Calculated properties

We ran ωB97X-D3(BJ) on the gas-phase reaction Hf(N(CH3)2)3Cp + cyclo[NHSiH2NHSiH2] → Hf(NHSiH2NHSiH2(cyclo[CHCHCHCHCH]))(N(CH3)2)3 (second reactant: a molecular model of a silazane ring of two Si; surface modeled: silicon nitride) (remark: a structure keeps a stray imaginary mode) and found that its Si–N bond length (reacting bond, second reactant) is 1.73 Å, its Mayer bond order (MBO) of the reactive Si–N bond in the second reactant is 1.05 and its Hirshfeld charge q(Si) at the reaction centre of the second reactant is 0.42 e.

We ran B3LYP-D4/C-PCM on the first intermediate in the aqueous cleavage of the Si-N bond of Si(NH2)F2-NHSiH3 (a cluster model of silicon nitride) by HF with H3PO4 (3 further explicit waters, etchant at 1 mol/L, its parts already together, associative path; at this point: adduct) and found that its internuclear distance of the scissile Si–N bond to the leaving group is 1.706 Å, its Si–O bond distance (new bond) is 1.685 Å and its angle between the newly formed bond and the leaving-group bond is 124 degrees.

We ran B3LYP-D4/C-PCM on the first transition state in the aqueous cleavage of the Si-N bond of SiF3-N(CH3)SiH3 (a cluster model of SiCN) by HF with H3O⁺ (3 further explicit waters, etchant at 1 mol/L, its parts already together, associative path; at this point: Si-F forms and H transfer) and found that its internuclear distance of the scissile Si–N bond to the leaving group is 1.685 Å, its imaginary-mode frequency ν_i (magnitude) is 140 cm⁻¹, its Si-F distance (forming bond) is 2.306 Å and its angle between the incoming and leaving groups at the reaction center is 82 degrees.

We ran B3LYP-D4/C-PCM on intermediate II of the aqueous-phase, H3PO4-assisted hydrolysis of Si–N in Si(OH)3–NHSi(CH3)3 (SiCN cluster) (3 further explicit waters, etchant at 1 mol/L, associative path; at this point: adduct) and found that its internuclear distance of the scissile Si–N bond to the leaving group is 1.981 Å.